Computed values

Compound, Space group, Case, Method, Remark, Result
AlN, P63mc, "As on N's site at the threading mixed (a+c) dislocation, Burgers vector 1/3⟨11-23⟩, line along [0001], glide plane (1-100), lowest core structure found, one defect per 10.0 Å of line", r2SCAN, "this method missed its lab check in Si; the core shifts or is rebuilt, so it depends on the defects' spacing; may not be converged with the cell's size", "dislocation binding energy for a Fermi level 0.9 eV above the valence band maximum, positive if attractive 5.81 eV; dislocation binding energy for a Fermi level 3.58 eV above the valence band maximum, positive if attractive 5.29 eV"
wurtzite ZnO(0001) thin film sandwiched between CoAl(110) electrodes under short-circuit conditions, -, "8 cation planes thick, CsCl-type CoAl strained to fit the film, single domain, at the interface that the polarization points away from", r²SCAN+rVV10, not checked against measurements; an interface reacted, areal density of contacts between oxygen in the film and aluminum in the electrode 13.3 per nm²; shortest distance from a film oxygen atom to an electrode aluminum atom 1.81 Å; average O(film)–Al(electrode) contact distance 1.87 Å; areal density of contacts between oxygen in the film and cobalt in the electrode 8.9 per nm²; shortest distance from a film oxygen atom to an electrode cobalt atom 1.93 Å; average O(film)–Co(electrode) contact distance 2.02 Å
pentatitanium trisilicide (Ti₅Si₃), No. 193, "Ga dopant on a Ti site, the lowest of the inequivalent sites, rich limits set by the pure elements or spontaneous vacancies, ignoring other compounds", optB86b-vdW on r²SCAN geometries, not checked against measurements, "Ga impurity formation energy in the Ti-rich limit, referenced to bulk Ga 1.72 eV; Ga impurity formation energy in the Si-rich limit, referenced to bulk Ga 0.48 eV"
"amorphous mixed oxide of indium, gallium and zinc in the atomic proportions 3:2:1", -, "H atom (neighbours Ga at 1.59 Å (which has 5 O); nearest O at 2.65 and 2.70 Å) at interstitial H (charge -1; as H on metal; nearest metals Ga at 1.6 Å, Ga at 2.9 Å, In at 3.0 Å, Zn at 3.5 Å and Ga at 3.5 Å)", r2SCAN, "such values missed their lab check, which had only other elements; a learned potential made the glass; usually not the lowest form at this charge", ²H quadrupolar coupling constant (C_Q) 0.067 MHz; electric-field-gradient (EFG) asymmetry η 0.04
"hydroxylated w-ZnO(10-10), 3.0 OH_t + 3.0 OH_b + 3.0 H₂O per nm²", -, "O atom (in C2H3O2; bonded to C; accepting 2 H bonds from O) of reacted acetic acid (split into C2H3O2 (on Zn) and H (on O)), coverage 0.75 per nm²", r²SCAN ΔSCF on r²SCAN+rVV10 geometries, not checked against measurements; other products may be lower, "O 1s XPS chemical shift referenced to the O atom bonded to C in the free AcOH molecule -1.74 eV; initial-state contribution to the O 1s core-level shift relative to O bonded to C in gas-phase AcOH 0.07 eV; O 1s BE shift due to final-state effects, referenced to O bound to C in AcOH vapor -1.81 eV"
AlSb, F-43m, "recoiling Al atom, bonded to 4 Sb, 144-atom cell at 0 K, kicked about 3° off [-1-1-1], 68° from pointing at a bonded neighbour, on a line that passes 2.3 Å from the Sb atom 4.6 Å ahead, one trajectory after a recoil of 24.8 eV", RPBE on r²SCAN geometries, "not checked against measurements; may depend on the cell's size, as an interstitial ended nearer an image of its vacancy; run without spin, though a magnetic state lies lower", stored energy of the relaxed damage 3.85 eV
amorphous Ta₂O₅ surface with OH at an areal density of 4.7 nm⁻², -, "O atom (in C3H7AlO; bonded to C and Al) of the adsorbed product of the step O-H* + O-AlMe(OiPr)* → (O)2Al(OiPr)* + CH4 (earlier: AlMe2(OiPr) monomer binds at O-H and loses Me as CH4), coverage 0.79 per nm²", HSE06 ΔSCF on r²SCAN+rVV10 geometries, "not checked against measurements; one small patch, and a learned potential made the glass; the surface is metastable, as it has a lower form; the product may have lower forms", O 1s BE shift (ref. O bound to C and Al in DMAI vapor) -0.64 eV
the gas-phase dissociative ionization e⁻ + AsMe2(SMe) → AsMe2 + SMe⁺ (rearranged) + 2 e⁻, -, -, B2GP-PLYP-D3(BJ)//ωB97X-D3(BJ), not checked against measurements, thermochemical threshold at 0 K 10.49 eV
one Si atom on free-standing graphene with a single C vacancy whose 3 rim atoms are replaced by N, -, -, HSE06-D3(BJ) on r²SCAN+rVV10 geometries, "r2SCAN+rVV10 missed the one such barrier measured; only between two bound sites, not for getting free; leaving the opening costs more; partly strain, at r2SCAN+rVV10's lattice constant", ΔE‡ for passage through the sheet (from the landing site) 3.14 eV
reaction NiCp2(g) + 5 H2(g) → Ni(s) + 5 C2H4(g), -, -, optB88-vdW//rev-vdW-DF2, "this method missed its lab check, putting depositions too far uphill", "ΔEel for the reaction -1.29 eV; free energy of reaction, ΔGr, at 200 °C and a partial pressure of 1 bar for each gas -0.68 eV; free energy of reaction, ΔGr, at 300 °C and a partial pressure of 1 bar for each gas -0.70 eV; free energy of reaction, ΔGr, at 400 °C and a partial pressure of 1 bar for each gas -0.70 eV"
B1 magnesium monoxide, -, "vanadium dopant on a Mg site, charge +1, spin 1, about D4h symmetry", DD-PBE0 on HSE06 geometries, -, total spin population on the Mg atoms 0.01 electrons; total spin population on the O atoms 0.13 electrons; total spin population on the V atoms 1.86 electrons
"Ge(100)-(2×1), with one H on each dimer atom, after adsorbing 0.8 O per nm²", -, "reaction H2O(g) → O(surface) + H2(g), 1.28 nm² cell", r²SCAN+rVV10, this method missed its lab check on metals, mean energy change of the reaction on going from zero to this coverage -0.02 eV
the sublimation 1/2 Al2(NMe2)4(Me)2(s) → AlC5H15N2(g), -, "molecular crystal, space group P21/c, 4 formula units per primitive cell, hypothetical packing copied from the Ga analogue, an ordered model of a disordered crystal", r²SCAN-D4//rev-vdW-DF2, the same calculation in rev-vdW-DF2 missed its lab check on differences between like compounds, molar sublimation enthalpy Δ_subH_m(298 K) 154.4 kJ mol⁻¹
molybdenum monophosphide (MoP), No. 187, "F in an interstitial position, most stable site, F next to 3 Mo and 6 P, F taken from F2 gas", r²SCAN+rVV10 on rescaled r²SCAN geometries, not checked against measurements, solution energy without ZPE correction 0.52 eV; ΔE_sol (with r2SCAN ZPE correction) 0.58 eV
amorphous In-Zn-O with In:Zn = 2:1, -, "O atom (bonded to 3 In at 2.08 to 2.18 Å), defect-free, quenched sample 8", r2SCAN, such values missed their lab check; a learned potential made the glass, ¹⁷O quadrupole coupling constant (C_Q) 3.11 MHz; electric-field-gradient (EFG) asymmetry η 0.70
transition state for gas-phase ligand exchange between PtH(CH₃)(CO)₂ and SiH₄ to give PtH₂(CO)₂ and SiH₃CH₃, -, "singlet path, step 1 of 2", ωB97X-D3(BJ), -, Si-C internuclear distance for the bond formed in going from reactants to products 3.14 Å; silicon-carbon bond order from Mayer analysis for the bond that the reaction forms 0.02
bilayer of GaSe-type Ga2SeTe (Se-Ga-Ga-Te from the bottom) on SnSe2 midway between AbC AbbA and AbC BccB stacking, -, "sites lettered from the bottom, anions in capitals, strained to a common lattice", HSE06-D3(BJ) on r²SCAN+rVV10 geometries, not checked against measurements, ΔV (top vacuum − bottom vacuum) 378.5 mV
α-Al2O3, R-3c, "Y on Al's site next to a vacancy of O, charge -1, spin 1/2, about C1 symmetry, nucleus: O with 4 Al at 1.84 to 2.07 Å, 3.19 Å from the atom with the most spin", PBEsol on HSE06 geometries, -, Fermi contact hyperfine coupling a_iso of ¹⁷O -52.0 MHz; A_dip(¹⁷O) (A∥ = A_iso + 2A_dip) -5.90 MHz; e²qQ/h for ¹⁷O 2.25 MHz; net spin within the atom's Voronoi cell 0.054 electrons
Ni(CO)₄* → Ni(CO)₃* + CO* on the Ni/Si-terminated NiSi(111) surface with 7.8 preadsorbed Ni atoms/nm², -, 1.16 nm² cell, harmonic transition-state theory on r²SCAN+rVV10//rev-vdW-DF2, "the same calculation in rev-vdW-DF2 missed its lab check on clean surfaces' barriers; an adsorbed state may be short-lived; it may split as it lands; the saddle is mainly another motion than the bond's breaking; may be too fast, as any rise to the separated fragments isn't counted", log₁₀ of the forward rate constant kf (s⁻¹) at 200 °C 11.8; log₁₀ of the forward rate constant kf (s⁻¹) at 300 °C 11.9; log₁₀ of the forward rate constant kf (s⁻¹) at 400 °C 12.0
the reaction H2O* → OH* + H* on Ir(211) precovered with 1.6 (MeCp) per nm², -, 1.82 nm² cell, rev-vdW-DF2, not checked against measurements, "reaction energy E_rxn, non-interacting separate adsorbates -0.74 eV"
an O vacancy with added 2 F near the interface of amorphous SiO2 on β-Ga2O3(-201), -, 1.0 Å into the β-Ga2O3 from interface 1, HSE06, one site in one model; this method missed its lab check, "a_iso (17O, atom with the most spin, q = +1) -47.0 MHz"
the 180° domain wall on (100) in tetragonal Pb0.667Ca0.333TiO3, -, one random arrangement of 180 sites, LDA on r²SCAN+rVV10 geometries, not checked against measurements; the walls aren't all flat, areal energy density of the domain wall 207 mJ/m²
P substituting for S in an isolated 2H-MoS₂ monolayer biaxially compressed by 2%, -, -, r²SCAN+rVV10, -, lowest-energy charge state for a mid-gap Fermi level -1 e
isolated Co adatom on Pt(111) covered with 0.25 ML of C, -, -, r²SCAN+rVV10, this method missed its lab check on metal adatoms; the program warned about an electronic state; the added element's arrangement is assumed, adsorption energy referenced to the isolated gas-phase atom (negative if bound) -4.061 eV